{"compound": "aqueous complexation reaction Pt(NO3)(H2O)3⁺ + NO3⁻ = Pt(NO3)2(H2O)2⁰ + H2O", "system": "ligand, in any protonation state: nitrate", "method": "ωB97M-V/C-PCM//B3LYP-D4 with no outer waters", "remark": "the same calculation in ωB97M-V/SMD missed its lab check", "base-10 logarithm of the binding constant K at 25 °C": 6.7}
{"compound": "complexation equilibrium [Pd(H2O)4]²⁺ + I⁻ ⇌ [PdI(H2O)3]⁺ + H2O in water", "method": "ωB97M-V/SMD//B3LYP-D4 with 12 explicit outer waters plus a DLPNO-CCSD(T) correction found without them", "remark": "the same calculation in ωB97M-V/SMD missed its lab check; the method's mean absolute error on like measurements is 2.3 log units; a structure keeps a stray imaginary mode", "base-10 logarithm of the binding constant K at 25 °C": 10.4}
{"compound": "[Mn(C3H4N2)(H2O)5]^2+ + C3H4N2 <=> [Mn(C3H4N2)2(H2O)4]^2+ + H2O (aqueous)", "system": "ligand, in any protonation state: imidazole", "method": "ωB97M-V/SMD//B3LYP-D4 with no outer waters", "remark": "this method missed its lab check; the method's mean absolute error on like measurements is 9.3 log units", "base-10 logarithm of the binding constant K at 25 °C": 2.0, "standard reaction free energy ΔG° at 25 °C [kJ/mol]": -11.4}
{"compound": "the aqueous equilibrium [Ga(C5H7O2)(H2O)4]²⁺ + C5H7O2⁻ ⇌ [Ga(C5H7O2)2(H2O)2]⁺ + 2 H2O", "system": "ligand, in any protonation state: acetylacetonate", "method": "LC-ωPBE-D3(BJ)/SMD//B3LYP-D4 with no outer waters", "remark": "the same calculation in ωB97M-V/SMD missed its lab check; the method's mean absolute error on like measurements is 10.4 log units", "base-10 logarithm of the binding constant K at 25 °C": 21.1}
{"compound": "[Ti(H2O)6]^3+ + C3H2O4^2- = [Ti(C3H2O4)(H2O)4]^+ + 2 H2O (aqueous)", "system": "ligand, in any protonation state: malonate", "method": "r2SCAN-D4/SMD//B3LYP-D4 with 12 explicit outer waters", "remark": "the same calculation in ωB97M-V/SMD missed its lab check; the method's mean absolute error on like measurements is 2.9 log units", "base-10 logarithm of the binding constant K at 25 °C": 10.7}
{"compound": "the aqueous equilibrium [Cu(H2O)4]⁺ + C10H8N2 ⇌ [Cu(C10H8N2)(H2O)2]⁺ + 2 H2O", "system": "ligand, in any protonation state: 2,2′-bipyridine", "method": "LC-ωPBE-D3(BJ)/SMD//B3LYP-D4 with no outer waters", "remark": "the same calculation in ωB97M-V/SMD missed its lab check; the method's mean absolute error on like measurements is 10.4 log units", "base-10 logarithm of the binding constant K at 25 °C": 13.1}
{"compound": "[Ga(H2O)6]^3+ + C8H4O4^2- = [Ga(C8H4O4)(H2O)4]^+ + 2 H2O (aqueous)", "system": "ligand, in any protonation state: phthalate", "method": "r2SCAN-D4/SMD//B3LYP-D4 with 12 explicit outer waters", "remark": "the same calculation in ωB97M-V/SMD missed its lab check; the method's mean absolute error on like measurements is 2.9 log units", "base-10 logarithm of the binding constant K at 25 °C": 3.1}
{"compound": "formation of [HfF5(H2O)2]⁻ from [HfF4(H2O)4] and F⁻ in aqueous solution with release of 2 H2O", "method": "PBE0-D3(BJ)/SMD//B3LYP-D4 with no outer waters", "remark": "the same calculation in ωB97M-V/SMD missed its lab check; the method's mean absolute error on like measurements is 10.0 log units", "base-10 logarithm of the binding constant K at 25 °C": 21.0}
{"compound": "reaction [Ag(C2H8N2)(H2O)2]⁺ + C2H8N2 ⇌ [Ag(C2H8N2)2]⁺ + 2 H2O in water", "system": "ligand, in any protonation state: ethylenediamine", "method": "ωB97M-V/SMD//B3LYP-D4 with no outer waters", "remark": "this method missed its lab check; the method's mean absolute error on like measurements is 9.3 log units", "base-10 logarithm of the binding constant K at 25 °C": 6.8, "standard reaction free energy ΔG° at 25 °C [kJ/mol]": -38.9}
{"compound": "conversion of [Cu(C2H4NO2)2(H2O)] to [Cu(C2H4NO2)3]⁻ in water by uptake of one C2H4NO2⁻ anion and loss of H2O", "system": "ligand, in any protonation state: glycinate", "method": "ωB97M-V/C-PCM//B3LYP-D4 with no outer waters", "remark": "the same calculation in ωB97M-V/SMD missed its lab check", "base-10 logarithm of the binding constant K at 25 °C": 2.2}
{"compound": "reaction [Fe(H2O)6]³⁺ + C6H12NO4⁻ ⇌ [Fe(C6H12NO4)(H2O)2]²⁺ + 4 H2O in aqueous solution", "system": "ligand, in any protonation state: bicinate", "method": "LC-ωPBE-D3(BJ)/SMD//B3LYP-D4 with no outer waters", "remark": "the same calculation in ωB97M-V/SMD missed its lab check; the method's mean absolute error on like measurements is 10.4 log units", "base-10 logarithm of the binding constant K at 25 °C": 29.8}
{"compound": "the aqueous equilibrium [Fe(C2H8N2)(H2O)4]²⁺ + C2H8N2 ⇌ [Fe(C2H8N2)2(H2O)2]²⁺ + 2 H2O", "system": "ligand, in any protonation state: ethylenediamine", "method": "ωB97M-V/SMD//B3LYP-D4 with 12 explicit outer waters", "remark": "this method missed its lab check; the method's mean absolute error on like measurements is 2.5 log units; a structure keeps a stray imaginary mode", "base-10 logarithm of the binding constant K at 25 °C": 7.6, "standard reaction free energy ΔG° at 25 °C [kJ/mol]": -43.1}
{"compound": "ligand substitution [Hg(C3H4N2)(H2O)5]²⁺ + C3H4N2 ⇄ [Hg(C3H4N2)2(H2O)2]²⁺ + 3 H2O in aqueous medium", "system": "ligand, in any protonation state: pyrazole", "method": "LC-ωPBE-D3(BJ)/SMD//B3LYP-D4 with no outer waters", "remark": "the same calculation in ωB97M-V/SMD missed its lab check; the method's mean absolute error on like measurements is 10.4 log units", "base-10 logarithm of the binding constant K at 25 °C": 11.0}
{"compound": "NH2OH binding to [Cr(NH2OH)(H2O)5]³⁺ in water (giving [Cr(NH2OH)2(H2O)4]³⁺ + H2O)", "system": "ligand, in any protonation state: hydroxylamine", "method": "ωB97M-V/C-PCM//B3LYP-D4 with no outer waters", "remark": "the same calculation in ωB97M-V/SMD missed its lab check", "base-10 logarithm of the binding constant K at 25 °C": 8.3}
{"compound": "the aqueous equilibrium [Co(C2H4NO2)(H2O)4]²⁺ + C2H4NO2⁻ ⇌ [Co(C2H4NO2)2(H2O)2]⁺ + 2 H2O", "system": "ligand, in any protonation state: glycinate", "method": "ωB97M-V/SMD//B3LYP-D4 with 12 explicit outer waters", "remark": "this method missed its lab check; the method's mean absolute error on like measurements is 2.5 log units", "base-10 logarithm of the binding constant K at 25 °C": 12.5, "standard reaction free energy ΔG° at 25 °C [kJ/mol]": -71.2}
{"compound": "aqueous-phase ligand exchange [Bi(C2H5NO2)(OH)(H2O)3]²⁺ + C2H4NO2⁻ → [Bi(C2H4NO2)2(H2O)3]⁺ + H2O", "system": "ligand, in any protonation state: glycinate", "method": "PBE0-D3(BJ)/SMD//B3LYP-D4 with no outer waters", "remark": "the same calculation in ωB97M-V/SMD missed its lab check; the method's mean absolute error on like measurements is 10.0 log units", "base-10 logarithm of the binding constant K at 25 °C": 14.7}
{"compound": "association equilibrium [Al(C6H4O2)2(H2O)2]⁻ + C6H4O2²⁻ ⇌ [Al(C6H4O2)3]³⁻ + 2 H2O in water", "system": "ligand, in any protonation state: catecholate", "method": "PBE0-D3(BJ)/SMD//B3LYP-D4 with 12 explicit outer waters", "remark": "the same calculation in ωB97M-V/SMD missed its lab check; the method's mean absolute error on like measurements is 3.3 log units", "base-10 logarithm of the binding constant K at 25 °C": 10.9}
{"compound": "the aqueous equilibrium [Sn(H2O)5]²⁺ + I⁻ ⇌ [SnI(H2O)5]⁺", "method": "ωB97M-V/C-PCM//B3LYP-D4 with no outer waters", "remark": "the same calculation in ωB97M-V/SMD missed its lab check; a structure keeps a stray imaginary mode", "base-10 logarithm of the binding constant K at 25 °C": 6.8}
{"compound": "[Cu(H2O)6]²⁺ + C5H10NO2S⁻ = [Cu(C5H10NO2S)(H2O)3]⁺ + 3 H2O (aqueous)", "system": "ligand, in any protonation state: L-methioninate", "method": "ωB97M-V/SMD//B3LYP-D4 with no outer waters", "remark": "this method missed its lab check; the method's mean absolute error on like measurements is 9.3 log units", "base-10 logarithm of the binding constant K at 25 °C": 20.5, "standard reaction free energy ΔG° at 25 °C [kJ/mol]": -117.1}
{"compound": "aqueous complexation reaction Mn(H2PO4)(H2O)5⁺ + H2PO4⁻ = Mn(H2PO4)2(H2O)4⁰ + H2O", "system": "ligand, in any protonation state: phosphate", "method": "LC-ωPBE-D3(BJ)/SMD//B3LYP-D4 with no outer waters", "remark": "the same calculation in ωB97M-V/SMD missed its lab check; the method's mean absolute error on like measurements is 10.4 log units", "base-10 logarithm of the binding constant K at 25 °C": 7.1}
{"compound": "aqueous reaction [Ti(H2O)6]3+ + C2H4O7P24- ⇄ [Ti(C2H5O7P2)(OH)(H2O)3]- + 2 H2O", "system": "ligand, in any protonation state: 1-hydroxyethane-1,1-diphosphonate", "method": "PBE0-D3(BJ)/SMD//B3LYP-D4 with 12 explicit outer waters", "remark": "the same calculation in ωB97M-V/SMD missed its lab check; the method's mean absolute error on like measurements is 3.3 log units", "base-10 logarithm of the binding constant K at 25 °C": 22.8}
{"compound": "I⁻ binding to [NiI(H2O)5]⁺ in water (giving [NiI2(H2O)4] + H2O)", "method": "LC-ωPBE-D3(BJ)/SMD//B3LYP-D4 with no outer waters", "remark": "the same calculation in ωB97M-V/SMD missed its lab check; the method's mean absolute error on like measurements is 10.4 log units", "base-10 logarithm of the binding constant K at 25 °C": 2.0}
{"compound": "the aqueous equilibrium [Fe(C2H8N2)2(H2O)2]³⁺ + C2H8N2 ⇌ [Fe(C2H8N2)3]³⁺ + 2 H2O", "system": "ligand, in any protonation state: ethylenediamine", "method": "PBE0-D3(BJ)/SMD//B3LYP-D4 with no outer waters", "remark": "the same calculation in ωB97M-V/SMD missed its lab check; the method's mean absolute error on like measurements is 10.0 log units", "base-10 logarithm of the binding constant K at 25 °C": 20.5}
{"compound": "the aqueous equilibrium [Ir(H2O)6]³⁺ + C2O4²⁻ ⇌ [Ir(C2O4)(H2O)4]⁺ + 2 H2O", "system": "ligand, in any protonation state: oxalate", "method": "ωB97M-V/SMD//B3LYP-D4 with no outer waters", "remark": "this method missed its lab check; the method's mean absolute error on like measurements is 9.3 log units", "base-10 logarithm of the binding constant K at 25 °C": 26.5, "standard reaction free energy ΔG° at 25 °C [kJ/mol]": -151.4}
{"compound": "displacement of 3 H2O from aqueous [Fe(H2O)6]³⁺ by one C6H18N4 to form [Fe(C6H19N4)(OH)(H2O)2]³⁺", "system": "ligand, in any protonation state: triethylenetetramine", "method": "ωB97M-V/SMD//B3LYP-D4 with 12 explicit outer waters", "remark": "this method missed its lab check; the method's mean absolute error on like measurements is 2.5 log units", "base-10 logarithm of the binding constant K at 25 °C": 21.0, "standard reaction free energy ΔG° at 25 °C [kJ/mol]": -120.1}
{"compound": "the aqueous equilibrium [Al(C3H2O4)2(H2O)2]⁻ + C3H2O4²⁻ ⇌ [Al(C3H2O4)3]³⁻ + 2 H2O", "system": "ligand, in any protonation state: malonate", "method": "ωB97M-V/SMD//B3LYP-D4 with 12 explicit outer waters", "remark": "this method missed its lab check; the method's mean absolute error on like measurements is 2.5 log units", "base-10 logarithm of the binding constant K at 25 °C": -1.8, "standard reaction free energy ΔG° at 25 °C [kJ/mol]": 10.1}
{"compound": "the aqueous equilibrium [La(H2O)9]³⁺ + SO4²⁻ ⇌ [La(SO4)(H2O)8]⁺ + H2O", "system": "ligand, in any protonation state: sulfate", "method": "ωB97M-V/SMD//B3LYP-D4 with no outer waters", "remark": "this method missed its lab check; the method's mean absolute error on like measurements is 9.3 log units", "base-10 logarithm of the binding constant K at 25 °C": 7.6, "standard reaction free energy ΔG° at 25 °C [kJ/mol]": -43.6}
{"compound": "[Sn(H2O)5]^2+ + NH2OH <=> [Sn(NH2OH)(H2O)4]^2+ + H2O (aqueous)", "system": "ligand, in any protonation state: hydroxylamine", "method": "DLPNO-CCSD(T)/CBS//B3LYP-D4 plus ωB97M-V/SMD solvation with no outer waters", "remark": "the same calculation in ωB97M-V/SMD missed its lab check; the method's mean absolute error on like measurements is 9.5 log units", "base-10 logarithm of the binding constant K at 25 °C": 5.0}
{"compound": "[Ir(H2O)6]^3+ + C3H2O4^2- = [Ir(C3H2O4)(H2O)4]^+ + 2 H2O (aqueous)", "system": "ligand, in any protonation state: malonate", "method": "r2SCAN-D4/SMD//B3LYP-D4 with no outer waters", "remark": "the same calculation in ωB97M-V/SMD missed its lab check; the method's mean absolute error on like measurements is 10.1 log units", "base-10 logarithm of the binding constant K at 25 °C": 28.9}
{"compound": "reaction of [Mo(H2O)6]³⁺ with C2H3O2⁻ in water to give [Mo(C2H3O2)(H2O)5]²⁺ and H2O", "system": "ligand, in any protonation state: acetate", "method": "r2SCAN-D4/SMD//B3LYP-D4 with 12 explicit outer waters", "remark": "the same calculation in ωB97M-V/SMD missed its lab check; the method's mean absolute error on like measurements is 2.9 log units", "base-10 logarithm of the binding constant K at 25 °C": 7.5}
{"compound": "aqueous complexation reaction Pd(CH3N5)(OH)(H2O)2⁺ + CH2N5⁻ = Pd(CH2N5)(CH3N5)(OH)(H2O)⁰ + H2O", "system": "ligand, in any protonation state: 5-aminotetrazolate", "method": "DLPNO-CCSD(T)/CBS//B3LYP-D4 plus ωB97M-V/SMD solvation with no outer waters", "remark": "the same calculation in ωB97M-V/SMD missed its lab check; the method's mean absolute error on like measurements is 9.5 log units", "base-10 logarithm of the binding constant K at 25 °C": 12.2}
{"compound": "the aqueous equilibrium [Zn(H2O)6]²⁺ + C6H6NO6³⁻ ⇌ [Zn(C6H6NO6)(H2O)2]⁻ + 4 H2O", "system": "ligand, in any protonation state: nitrilotriacetate", "method": "PBE0-D3(BJ)/SMD//B3LYP-D4 with no outer waters", "remark": "the same calculation in ωB97M-V/SMD missed its lab check; the method's mean absolute error on like measurements is 10.0 log units", "base-10 logarithm of the binding constant K at 25 °C": 30.1}